## AuVO3 (space group Imma), carriers: holes
HSE06 with spin-orbit coupling where it matters, at 300 K results
HSE06 hole DOS mass: 2.09 m0

## BeGa2S4 (space group I-4), carriers: holes
HSE06 with spin-orbit coupling where it matters, at 300 K results
HSE06 hole DOS mass: 1.29 m0

## TlFeOF2 (space group P4/mmm), carriers: holes
HSE06 with spin-orbit coupling where it matters, at 300 K results
remark: without spin-orbit coupling
HSE06 hole DOS mass: 3.60 m0

## Sr4Sb2Se (space group Pbam)
HSE06 with spin-orbit coupling where it matters, at 300 K results
HSE06 hole DOS mass: 1.19 m0
HSE06 electron DOS mass: 0.25 m0

## TiSnO3 (space group P6_322)
HSE06 with spin-orbit coupling where it matters, at 300 K results
HSE06 hole DOS mass: 0.46 m0

## HgZnBe2Te4 (space group Pc)
HSE06 with spin-orbit coupling where it matters, at 300 K results
HSE06 hole DOS mass: 0.40 m0
HSE06 electron DOS mass: 0.65 m0

## MgAs2 (space group I4_122)
HSE06 with spin-orbit coupling where it matters, at 300 K results
HSE06 hole DOS mass: 0.43 m0

## MgSi4C4 (space group R-3m)
HSE06 with spin-orbit coupling where it matters, at 300 K results
HSE06 hole DOS mass: 1.95 m0

## ZnAlAsSe (space group Pmn2_1)
HSE06 with spin-orbit coupling where it matters, at 300 K results
HSE06 hole DOS mass: 0.64 m0

## Tl2O (space group R-3m)
HSE06 results
HSE06 hole DOS mass: 2.48 m0
HSE06 electron DOS mass: 0.65 m0
hole Fermi surface complexity factor (HSE06): 26.2
mh* in the lightest direction (HSE06): 0.26 m0
mh* in the heaviest direction (HSE06): 0.32 m0
smallest HSE06-calculated vertical energy distance from the hole band to the next band near the VB edge: 0.53 eV

## Sr3PbO4 (space group I-43m), carriers: holes
HSE06 with spin-orbit coupling where it matters, at 300 K results
HSE06 hole DOS mass: 0.26 m0

## Zr3WS8 (space group P312), carriers: holes
HSE06 with spin-orbit coupling where it matters, at 300 K results
HSE06 hole DOS mass: 0.65 m0

## Y3AsN4 (space group R3m)
HSE06 with spin-orbit coupling where it matters, at 300 K results
HSE06 hole DOS mass: 0.59 m0

## LiLaCu2O4 (space group I4/mmm)
HSE06 results
remark: without spin-orbit coupling
HSE06 hole DOS mass: 4.54 m0
hole Fermi surface complexity factor (HSE06): 17.8
mh* in the lightest direction (HSE06): 0.44 m0
smallest HSE06-calculated vertical energy distance from the hole band to the next band near the VB edge: 0.61 eV
assured hole complexity factor calculated with the HSE06 hybrid functional: 17.8
assured hole density-of-states effective mass (HSE06): 4.54 m0

## Hg3V2O6 (space group P-1)
HSE06 with spin-orbit coupling where it matters, at 300 K results
HSE06 hole DOS mass: 0.85 m0

## AsTeSe2 (space group P1)
HSE06 with spin-orbit coupling where it matters, at 300 K results
HSE06 hole DOS mass: 0.81 m0
HSE06 electron DOS mass: 0.59 m0